With r²SCAN, we obtain for intermetallic Co₃IrPd₄ (R-3m) (remark: the magnetic order is undecided) a largest atomic moment of 2.19 μB, a magnetisation of 0.92 T, a size of the spin polarisation at Fermi level of 62 % and a lead of parallel spins over the best other order of 3 meV per magnetic atom.
With r²SCAN, we obtain for Sc₁₀C₃O₈ (P-1) a shear modulus of 122 GPa and a Young's modulus of 295 GPa.
Calculations on the Si₃O₆S (0 1 1) surface (P2₁) with r²SCAN (remark: may be polar) yield a surface energy of 0.99 J/m².
Calculations on sodium bismuth oxide (NaBiO₃) (R-3c) with HSE06 yield a computed least direct gap of 2.52 eV and a computed band gap with spin-orbit coupling of 2.53 eV. Measurements on NaBiO3 (R-3) find a band gap of 2.62 eV.